Simulation summary

Formula; Symmetry; System; Theory; Remark; Result; observed
c-elemental silicon; -; point defect Ta_{Si}; HSE; "spin-orbit coupling matters here, and is left out; less sure for a partly filled d or f shell"; "donor level (+/0) above E_v 0.30 eV; donor level (+/0) below E_c 0.84 eV; acceptor level (0/−) above E_v 0.83 eV; acceptor level (0/−) below E_c 0.32 eV"; Si (Fd-3m): defect level above the valence band 0.58 eV (for Ta, donor), defect level below the conduction band 0.58 eV (for Ta, donor), defect level below the conduction band 0.22 eV (for Ta, acceptor)
an adatom of Pt on free-standing monolayer 2H-MoS2; -; -; r2SCAN+rVV10 with spin–orbit coupling; such values missed their lab check; "donor level (+/0) above E_v -0.16 eV; donor level (+/0) below E_c 1.89 eV; vacuum-referenced (+1/0) charge transition level -6.28 eV; acceptor level (0/−) above E_v 2.08 eV; acceptor level (0/−) below E_c -0.35 eV; vacuum-referenced (0/-1) charge transition level -4.05 eV"; -
interstitial sodium impurity in amorphous hydrogenated silicon-rich nitride (SiN:H, 13% H); -; mean over the most stable site of each cell; DD-PBE0 on r2SCAN geometries; "not checked against measurements; the glass is a bond-switching model; charge or spin leaves the guest in some cells"; donor level (+/0) above E_v 2.81 eV; -
substitutional Ti–Se vacancy complex, with Ti at the W site, in freestanding monolayer 2H-WSe₂; -; -; r2SCAN+rVV10 with spin–orbit coupling; such values missed their lab check; "acceptor level (0/−) above E_v 0.45 eV; acceptor level (0/−) below E_c 0.96 eV; vacuum-referenced (0/-1) charge transition level -4.64 eV; double acceptor level (−/2−) above E_v 1.21 eV; double acceptor level (−/2−) below E_c 0.20 eV; vacuum-referenced (-1/-2) charge transition level -3.88 eV"; -
ordered Ge₀.₂₅Si₀.₇₅; P4̄m2, tetragonal; point defect B_{Ge}, ordered alloy; HSE06 + a hydrogenic model with r2SCAN's band mass; this method missed its lab check; "acceptor level (0/−) above E_v 0.03 eV; acceptor level (0/−) below E_c 0.90 eV"; -
HfZrO4; P-1; Bi on Zr's site, an ordered alloy; DD-RSH-CAM; "spin-orbit coupling matters here, and is left out; this method missed its lab check"; "transition level (+/−) above E_v 2.70 eV; transition level (+/−) below E_c 3.81 eV"; -
As on Te's site in free-standing monolayer 2H-MoTe2; -; -; rev-vdW-DF2; such values missed their lab check; "donor level (+/0) above E_v -0.28 eV; donor level (+/0) below E_c 1.39 eV; vacuum-referenced (+1/0) charge transition level -5.36 eV; acceptor level (0/−) above E_v 0.33 eV; acceptor level (0/−) below E_c 0.78 eV; vacuum-referenced (0/-1) charge transition level -4.75 eV"; -
alpha-gallium mononitride; -; point defect Ge_{N}, total magnetic moment 1 μB for q = 0 and 0 μB for q = -1; r²SCAN; this method missed its lab check; "acceptor level (0/−) above E_v 1.37 eV; acceptor level (0/−) below E_c 1.00 eV"; -
baddeleyite (zirconium(IV) oxide); -; point defect Ca_{Zr}, total magnetic moment 1 μB for q = -1 and 0 μB for q = -2; DD-r2SCAN; one charge is never the lowest (negative U); "double acceptor level (−/2−) above E_v 1.31 eV; double acceptor level (−/2−) below E_c 4.70 eV"; -
Y adatom on freestanding monolayer 1T-SnS₂; -; -; rev-vdW-DF2; such values missed their lab check; "double donor level (2+/+) above E_v -0.35 eV; double donor level (2+/+) below E_c 1.83 eV; vacuum-referenced (+2/+1) charge transition level -7.29 eV"; -
H adatom on free-standing monolayer GeSe (puckered); -; -; r2SCAN+rVV10; such values missed their lab check; "transition level (+/−) above E_v 0.83 eV; transition level (+/−) below E_c 0.78 eV; vacuum-referenced (+1/-1) charge transition level -4.16 eV"; -
2H-aluminium nitride; -; point defect Ge_{Al}, total magnetic moment 1 μB for q = 0 and 0 μB for q = -1; r²SCAN; "one charge is never the lowest (negative U); this method missed its lab check"; "acceptor level (0/−) above E_v 3.75 eV; acceptor level (0/−) below E_c 1.16 eV"; -
cubic cadmium monosulfide; F4̄3m, cubic; point defect Cᵢ; HSE; "a lower state may be missing; this method missed its lab check"; "transition level (3+/+) above E_v 0.93 eV; transition level (3+/+) below E_c 1.18 eV; donor level (+/0) above E_v 1.51 eV; donor level (+/0) below E_c 0.59 eV"; -
periclase (magnesium monoxide); -; B_{Mg}-F_{O} pair, lowest-energy configuration for each charge state; HSE; not checked against measurements; "double donor level (2+/+) above E_v 5.20 eV; pressure derivative of the (+2/+1) level position above the valence-band maximum -15 meV/GPa; d(E_C − E_T)/dp, +2/+1 level 80 meV/GPa"; -
ScAl7N8; Cm; interstitial Ru, an ordered alloy; HSE; "a lower state may be missing; not converged with the cell's size; less sure for a partly filled d or f shell; the host's gap may be too narrow; this method missed its lab check"; "double acceptor level (−/2−) above E_v 4.42 eV; double acceptor level (−/2−) below E_c 0.95 eV"; -
ordered Ga₀.₁₂₅Al₀.₈₇₅N; Cm, monoclinic; point defect Si_{Al}, atomically ordered alloy, substitution at the 4b Wyckoff site, 4 neighbouring N atoms, average site–N distance 1.89 Å; DD-RSH-CAM + a hydrogenic model with r2SCAN's band mass; this method missed its lab check; "donor level (+/0) above E_v 5.93 eV; donor level (+/0) below E_c 0.06 eV"; -
β-Si3N4; P63/m; interstitial Ti, net spin 2 μB at charge 0 and 1 μB at charge -1, in a metastable form at charge 0; DD-r2SCAN; one charge is never the lowest (negative U); "acceptor level (0/−) above E_v 4.41 eV; acceptor level (0/−) below E_c 2.54 eV"; -
monoclinic hafnium(IV) oxide; -; point defect Fᵢ, spin-polarized, total moment 2 μB at charge state +1 and 1 μB at charge state 0, not the lowest-energy structure but a metastable one at charge state 0; DD-r2SCAN; the same atoms are lower as another defect; "donor level (+/0) above E_v 1.09 eV; donor level (+/0) below E_c 5.50 eV"; -
β-gallium sesquioxide; C2/m, monoclinic; point defect Cu_{Ga}, Ga site with O coordination number 6 and average bond distance 2.00 Å, supercell moment 2 μB for charge 0, 1 μB for charge -1; DD-r2SCAN; -; "acceptor level (0/−) above E_v 2.66 eV; acceptor level (0/−) below E_c 2.88 eV"; -
chromium adatom on free-standing monolayer hexagonal BN; -; -; dielectric-dependent range-separated hybrid r2SCAN; such values missed their lab check; "donor level (+/0) above E_v 2.88 eV; vacuum-referenced (+1/0) charge transition level -4.97 eV"; -
Au_ad on the S-terminated surface of free-standing monolayer WSSe (Janus 2H); -; -; HSE; such values missed their lab check; "donor level (+/0) above E_v 0.62 eV; donor level (+/0) below E_c 1.62 eV; vacuum-referenced (+1/0) charge transition level -5.20 eV; acceptor level (0/−) above E_v 2.26 eV; acceptor level (0/−) below E_c -0.02 eV; vacuum-referenced (0/-1) charge transition level -3.56 eV"; -
Au_Pt in free-standing monolayer 1T-PtSe₂; -; -; r2SCAN+rVV10; such values missed their lab check; "donor level (+/0) above E_v 0.38 eV; donor level (+/0) below E_c 1.19 eV; vacuum-referenced (+1/0) charge transition level -5.57 eV; acceptor level (0/−) above E_v 1.26 eV; acceptor level (0/−) below E_c 0.31 eV; vacuum-referenced (0/-1) charge transition level -4.69 eV"; -
IGZO; R3m, rhombohedral; point defect Hf_{In}; DD-RSH-CAM + a hydrogenic model with r2SCAN's band mass; "spin-orbit coupling matters here, and is left out; less sure for a partly filled d or f shell; the host's gap may be too wide; this method missed its lab check"; "donor level (+/0) above E_v 4.44 eV; donor level (+/0) below E_c 0.03 eV"; -
ordered In₀.₁₂₅Al₀.₈₇₅N; Cm, monoclinic; point defect Na_{Al}, chemically ordered alloy, 2a site, 4 N neighbors, mean bond length 1.91 Å; DD-RSH-CAM; -; "double acceptor level (−/2−) above E_v 2.33 eV; double acceptor level (−/2−) below E_c 2.89 eV"; -
zinc-blende aluminum monophosphide; F4̄3m, cubic; point defect Be_{Al}; HSE; "may be too deep; not checked against measurements"; "acceptor level (0/−) above E_v 0.20 eV; acceptor level (0/−) below E_c 2.08 eV"; -
ferroelectric lithium metaniobate; R3c, rhombohedral; point defect Mo_{Li}; HSE; "less sure for a partly filled d or f shell; the host's gap is unsure"; "triple donor level (3+/2+) above E_v 3.18 eV; triple donor level (3+/2+) below E_c 2.05 eV; double donor level (2+/+) above E_v 4.20 eV; double donor level (2+/+) below E_c 1.03 eV; transition level (+/−) above E_v 4.30 eV; transition level (+/−) below E_c 0.93 eV"; -
tetragonal rutile tin(IV) oxide; -; point defect Ti_{Sn}, lowest-energy configuration for each charge state; DD-r2SCAN; not checked against measurements; "donor level (+/0) above E_v 0.87 eV; pressure derivative of the (+1/0) level position above the valence-band maximum -10 meV/GPa; d(E_C − E_T)/dp, +1/0 level 64 meV/GPa"; -
P at the Se site of monolayer SnSe in its puckered, phosphorene-type phase (free-standing); -; -; HSE; "a shallow level, mostly set by the cell's size; depends on the cell's size; such values missed their lab check"; "acceptor level (0/−) above E_v 0.33 eV; acceptor level (0/−) below E_c 1.27 eV; vacuum-referenced (0/-1) charge transition level -4.45 eV"; -
GaTe (monolayer, free-standing), defect: V_Te; -; -; HSE; such values missed their lab check; "double donor level (2+/+) above E_v 0.11 eV; double donor level (2+/+) below E_c 2.07 eV; vacuum-referenced (+2/+1) charge transition level -5.62 eV; donor level (+/0) above E_v 0.23 eV; donor level (+/0) below E_c 1.95 eV; vacuum-referenced (+1/0) charge transition level -5.50 eV"; -
α-Al2O3; R-3c; C on Al's site next to F on O's site, in its lowest form at each charge; DD-r2SCAN; not checked against measurements; "double donor level (2+/+) above E_v 5.26 eV; pressure derivative of the (+2/+1) level position above the valence-band maximum -18 meV/GPa; d(E_C − E_T)/dp, +2/+1 level 69 meV/GPa"; -
added Rh atom in a-SiN:H (H content 20 at.%); -; mean over the most stable site of each cell; HSE06 on r2SCAN geometries; "not checked against measurements; the glass is a bond-switching model; the guest binds to a flaw of the glass in some cells"; double donor level (2+/+) above E_v 0.75 eV; -
ferroelectric LiTaO3; R3c; interstitial P; DD-RSH-CAM; "a lower state may be missing; this method missed its lab check"; "transition level (3+/−) above E_v 5.15 eV; transition level (3+/−) below E_c 1.47 eV; transition level (−/3−) above E_v 5.55 eV; transition level (−/3−) below E_c 1.07 eV"; -